Within r2SCAN meta-GGA, In solute at the Σ9(114)[1-10] STGB in fcc Cu (substitutional at the most compressed Cu site, one solute per 1.08 nm²) (remark: this method missed its lab check) is found to have a segregation energy ΔE_seg from a bulk Cu substitutional site (negative if bound) of 0.06 eV.